Compound & Case & Theory & Remark & Result \\
\hline
reaction Pt(acac)* + H* → Pt* + Hacac* on Si-terminated PtSi(011) (axes b < a < c) & Hacac: acetylacetone (enol), acac: acetylacetonate & harmonic transition-state theory on optB88-vdW//rev-vdW-DF2 & the same calculation in rev-vdW-DF2 missed its lab check on barriers; the barrier may be far too high, as the path may not begin at the reactant's lowest pose & log10 of the forward rate constant in s⁻¹ (200 °C, per site at unit coverages) -6.2; log10 of the forward rate constant in s⁻¹ (300 °C, per site at unit coverages) -2.5; log10 of the forward rate constant in s⁻¹ (400 °C, per site at unit coverages) 0.1; log10 of the backward rate constant in s⁻¹ (300 °C, per site at unit coverages) 6.8 \\
AlBrCl* → AlBr* + Cl* on the Al-terminated Al3Ta(110) surface & - & harmonic transition-state theory on optB88-vdW//rev-vdW-DF2 & the same calculation in rev-vdW-DF2 missed its lab check on barriers & log10 of the forward rate constant in s⁻¹ (200 °C) 7.2; log10 of the forward rate constant in s⁻¹ (300 °C) 8.1; log10 of the forward rate constant in s⁻¹ (400 °C) 8.8 \\
surface reaction Ru(C2H5)(ads) + O(ads) → Ru(C2H4)(ads) + OH(ads) on Ru(0001) & - & harmonic transition-state theory on rev-vdW-DF2 & this method missed its lab check on barriers & log10 of the forward rate constant in s⁻¹ (200 °C, per site at unit coverages) 2.7; log10 of the forward rate constant in s⁻¹ (300 °C, per site at unit coverages) 4.4; log10 of the forward rate constant in s⁻¹ (400 °C, per site at unit coverages) 5.7; log10 of the backward rate constant in s⁻¹ (300 °C, per site at unit coverages) 8.0 \\
CHNH2* dissociation into NH2* and CH* on Mo(321) & - & harmonic transition-state theory on optB88-vdW//rev-vdW-DF2 & the same calculation in rev-vdW-DF2 missed its lab check on barriers & log10 of the forward rate constant in s⁻¹ (200 °C) 7.6; log10 of the forward rate constant in s⁻¹ (300 °C) 8.6; log10 of the forward rate constant in s⁻¹ (400 °C) 9.3; log10 of the backward rate constant in s⁻¹ (300 °C, per site at unit coverages) -6.9 \\
the reaction CO* → C* + O* on Si-terminated CoSi2(111) precovered with 3.6 CO per nm² & 1.12 nm² cell & harmonic transition-state theory on r2SCAN+rVV10//rev-vdW-DF2 & the same calculation in rev-vdW-DF2 missed its lab check on clean surfaces' barriers & log10 of the forward rate constant in s⁻¹ (200 °C) -13.8; log10 of the forward rate constant in s⁻¹ (300 °C) -9.3; log10 of the forward rate constant in s⁻¹ (400 °C) -6.1; log10 of the backward rate constant in s⁻¹ (300 °C, per site at unit coverages) 5.9; log10 of the reaction probability per collision from the gas (300 °C, if the layer doesn't block it) -16.5 \\
reaction IrCl(CO)3* + AlCl3* → Ir(CO)3* + AlCl4* on the Al/Ir-terminated IrAl(110) surface & - & harmonic transition-state theory on optB88-vdW//rev-vdW-DF2 & the same calculation in rev-vdW-DF2 missed its lab check on barriers; only an estimate, as no saddle converged; further bonds break past the saddle & log10 of the forward rate constant in s⁻¹ (200 °C, per site at unit coverages) 9.7; log10 of the forward rate constant in s⁻¹ (300 °C, per site at unit coverages) 10.3; log10 of the forward rate constant in s⁻¹ (400 °C, per site at unit coverages) 10.7; log10 of the backward rate constant in s⁻¹ (300 °C, per site at unit coverages) 8.5 \\
the reaction AlH3Cl* + WCl4* → WHCl4* + AlH2Cl* on W(110) & - & harmonic transition-state theory on optB88-vdW//rev-vdW-DF2 & the same calculation in rev-vdW-DF2 missed its lab check on barriers; only an estimate, as no saddle converged & log10 of the forward rate constant in s⁻¹ (200 °C, per site at unit coverages) 4.9; log10 of the forward rate constant in s⁻¹ (300 °C, per site at unit coverages) 6.3; log10 of the forward rate constant in s⁻¹ (400 °C, per site at unit coverages) 7.3; log10 of the backward rate constant in s⁻¹ (300 °C, per site at unit coverages) 6.8 \\
reaction H2* + Cl* → HCl* + H* on Al-terminated θ-CuAl2(001) & - & harmonic transition-state theory on optB88-vdW//rev-vdW-DF2 & the same calculation in rev-vdW-DF2 missed its lab check on barriers & log10 of the forward rate constant in s⁻¹ (200 °C, per site at unit coverages) -6.1; log10 of the forward rate constant in s⁻¹ (300 °C, per site at unit coverages) -3.4; log10 of the forward rate constant in s⁻¹ (400 °C, per site at unit coverages) -1.5; log10 of the backward rate constant in s⁻¹ (300 °C, per site at unit coverages) 11.2 \\
CH3F* → CH3* + F* on the Al-terminated Al3Ti(110) surface & - & harmonic transition-state theory on r2SCAN+rVV10//rev-vdW-DF2 & the same calculation in rev-vdW-DF2 missed its lab check on barriers; may include the slab's own magnetism & log10 of the forward rate constant in s⁻¹ (200 °C) 8.0; log10 of the forward rate constant in s⁻¹ (300 °C) 8.8; log10 of the forward rate constant in s⁻¹ (400 °C) 9.5; log10 of the backward rate constant in s⁻¹ (300 °C, per site at unit coverages) -8.1; log10 of the reaction probability per collision from the gas (300 °C) -3.4 \\
CH3I(ads) → CH3(ads) + I(ads) on the Ni(111) surface & - & harmonic transition-state theory on RPBE//rev-vdW-DF2 & - & log10 of the forward rate constant in s⁻¹ (200 °C) 6.5; log10 of the forward rate constant in s⁻¹ (300 °C) 7.7; log10 of the forward rate constant in s⁻¹ (400 °C) 8.5; log10 of the backward rate constant in s⁻¹ (300 °C, per site at unit coverages) -1.8; log10 of the reaction probability per collision from the gas (300 °C) -6.3 \\
CH3CH(CH3)NCHCH* → CH3C(CH3)NCHCH* + H* on the Si-terminated NiSi2(111) surface & - & harmonic transition-state theory on RPBE//rev-vdW-DF2 & - & log10 of the forward rate constant in s⁻¹ (200 °C) -2.4; log10 of the forward rate constant in s⁻¹ (300 °C) 0.2; log10 of the forward rate constant in s⁻¹ (400 °C) 2.1; log10 of the backward rate constant in s⁻¹ (300 °C, per site at unit coverages) 11.0 \\
MoO(NH)Cl4(ad) → MoO(HCl)NCl3(ad) step on the Mo/N termination of β-Mo2N(001) & - & harmonic transition-state theory on RPBE//rev-vdW-DF2 & the barrier may be too low, as DFT didn't follow the whole path & log10 of the forward rate constant in s⁻¹ (200 °C) 0.0; log10 of the forward rate constant in s⁻¹ (300 °C) 2.3; log10 of the forward rate constant in s⁻¹ (400 °C) 4.0; log10 of the backward rate constant in s⁻¹ (300 °C) 0.7 \\
surface reaction CH2CHC(O)CHCC(ads) + O(ads) → CHCHC(O)CHCC(ads) + OH(ads) on Rh(211) & - & harmonic transition-state theory on RPBE//rev-vdW-DF2 & - & log10 of the forward rate constant in s⁻¹ (200 °C, per site at unit coverages) -2.0; log10 of the forward rate constant in s⁻¹ (300 °C, per site at unit coverages) 0.6; log10 of the forward rate constant in s⁻¹ (400 °C, per site at unit coverages) 2.4; log10 of the backward rate constant in s⁻¹ (300 °C, per site at unit coverages) 0.3 \\
SiCl3N(CH3)2* → SiCl2N(CH3)2* + Cl* on the Si-terminated TaSi2(10-12) surface & - & harmonic transition-state theory on r2SCAN+rVV10//rev-vdW-DF2 & the same calculation in rev-vdW-DF2 missed its lab check on barriers & log10 of the forward rate constant in s⁻¹ (200 °C) 5.8; log10 of the forward rate constant in s⁻¹ (300 °C) 6.8; log10 of the forward rate constant in s⁻¹ (400 °C) 7.5; log10 of the backward rate constant in s⁻¹ (300 °C, per site at unit coverages) -5.4; log10 of the reaction probability per collision from the gas (300 °C) -4.9 \\
elementary step SiH4* → SiH3* + H* on CoSi(100) (Co/Si termination, Cl precoverage 8.5 nm⁻²) & lateral cell area: 1.17 nm² & harmonic transition-state theory on r2SCAN+rVV10//rev-vdW-DF2 & the same calculation in rev-vdW-DF2 missed its lab check on clean surfaces' barriers; the surface itself rearranges; the energy of spin polarization is rev-vdW-DF2's; the slab's lower magnetic state isn't used & log10 of the forward rate constant in s⁻¹ (200 °C) 2.5; log10 of the forward rate constant in s⁻¹ (300 °C) 3.8; log10 of the forward rate constant in s⁻¹ (400 °C) 4.8; log10 of the backward rate constant in s⁻¹ (300 °C, per site at unit coverages) 6.3; log10 of the reaction probability per collision from the gas (300 °C, if the layer doesn't block it) -8.3 \\
breakdown of Al(CH3)2 already adsorbed on Al/Rh-terminated RhAl(110) into Al(CH3)* and CH3* & - & harmonic transition-state theory on RPBE//rev-vdW-DF2 & - & log10 of the forward rate constant in s⁻¹ (200 °C) 10.3; log10 of the forward rate constant in s⁻¹ (300 °C) 10.7; log10 of the forward rate constant in s⁻¹ (400 °C) 11.0; log10 of the backward rate constant in s⁻¹ (300 °C, per site at unit coverages) 8.4 \\